DFT results

At the r2SCAN+rVV10 level, silver indium tin selenide (AgIn3Sn2Se8) (R3m) shows an EFG V_zz (Ag) of -0.84 ×10²¹ V/m², an EFG asymmetry parameter η at the Ag site of 0.00, an EFG V_zz (In) of -1.56 ×10²¹ V/m², an EFG asymmetry parameter η at the In site of 0.82, a magnitude of the In quadrupole coupling constant of 29.1 MHz and an In NQR frequency ν_NQR (highest line) of 4.58 MHz. According to r2SCAN+rVV10, FrVP2S7 (C2) has a net spin moment of 0.0 μB/atom. At the r²SCAN level, intermetallic Sc3Pt2Ga3 (P-62m) shows a Re(ε) at 633 nm of -9.4 and an imaginary part of the dielectric function at 633 nm of 19. At the r²SCAN level, ordered Ba0.125Sr0.625Ca0.25 (Pbam) shows an elastic stiffness C44 of 9.7 GPa, an elastic stiffness C55 of 11.5 GPa and an elastic stiffness C66 of 2.5 GPa. According to r²SCAN, KZnSeF (P6_3mc) has a K 3p electron count per atom (filled states) of 6.0, a potassium 3p band centre (filled states only, valence band top at zero) of -12.58 eV, a Zn 3d electron count per atom (filled states) of 10, a zinc 3d band centre (filled states only, valence band top at zero) of -5.87 eV, a Se 4p electron count per atom (filled states) of 5.2 and a selenium 4p band centre (filled states only, valence band top at zero) of -1.65 eV. According to HSE06, LiTlNpBr5 (C2/c) has a calculated minimum direct band gap of 3.57 eV. According to r2SCAN shifted to the HSE06 gap, SrCu3Zr4O12 (Im-3) has a static index of refraction (electronic only) of 2.07, an ion-clamped dielectric constant of 4.30, a RI at 589 nm of 2.12, an Abbe number of 29, a photon energy at which the direct absorption coefficient reaches 1 μm⁻¹ of 3.94 eV and a calculated optical absorption onset relative to E_g of 0.24 eV. According to r2SCAN+rVV10 shifted to the HSE06 gap, ordered Ba0.5Ca0.5Te (C2/m) has a calculated optical absorption onset relative to E_g of 0.57 eV, a photon energy at which the direct absorption coefficient reaches 10 μm⁻¹ of 3.05 eV, a coefficient of direct absorption for 589 nm light of 0.00 per μm and a theoretical maximum power conversion efficiency of a 0.5 μm thick solar cell from direct absorption of 6.1 %. According to r²SCAN, intermetallic Nb5Mo4Pt (P4/mmm) has a CIELAB lightness L* of 82, a CIE a* of 2, a b* of 4 and a chroma C* of 5. At the r²SCAN level, rubidium potassium palladium fluoride (RbK2PdF6) (P2_1/c) shows a distance to the convex hull of 31 meV atom⁻¹, a cohesive energy of 3.63 eV atom⁻¹ and a D_calc of 3.52 g/cm^3. At the r²SCAN level, intermetallic Sc3Fe (Immm) shows an average QTAIM atomic volume of Sc of 16.3 Å^3 and an average QTAIM atomic volume of Fe of 33.3 Å^3. According to r²SCAN, ordered Zr0.5Ti0.5Sb0.5As0.5 (P6_3mc) has an electronic density of states at the Fermi level N(E_F) of 0.34 per eV per atom.